Simulation summary

[r²SCAN molecular dynamics] cubic AlSb in F-43m, #216, recoiling Sb atom, 4-fold coordinated by Al, 144 atoms in the cell, 0 K, knock-on direction ≈3° from [111] and 68° from an outward bond vector, Al atom 4.6 Å ahead and 2.3 Å off that line (remark: not checked against measurements; from the kinematics of one head-on collision with a free atom): E_min of Xe ions to transfer E_d (any surviving defect) = 12.5 eV, threshold electron energy for any lasting knock-on damage = 474 keV
[r²SCAN molecular dynamics] AlF3, recoiling F atom, 176-atom α-AlF3 supercell at 0 K, 2-fold Al-coordinated recoil atom, kicked ≈3° from a bond, in towards the neighbour, 3° to the nearest bond, 124° off the c axis, b = 0.1 Å for the Al atom 1.8 Å ahead (remark: not checked against measurements; the pseudopotentials are a few % off in the closest collision; from the kinematics of one head-on collision with a free atom): E_min of Xe ions to transfer E_d (any surviving defect) = 122 eV, threshold electron energy for any lasting knock-on damage = 348 keV